First-principles data

Task: estimate the rev-vdW-DF2 result for O outdiffusion at Ir(211) (stepped surface) (the most weakly bound atom of an adsorbed layer of 9.6 O atoms/nm² (7 per cell), with the others left on the surface, from its most stable site up to 2.15 Å deep to that on the surface) (remark: not checked against measurements; metastable, as a structure with another adatom moved lies lower; rough, as the saddle is mainly a motion of other atoms; the saddle leads to a state with another adatom moved).
Answer: zero-point correction to the barrier -0.04 eV and rate prefactor (300 °C) 9.3e+12 s⁻¹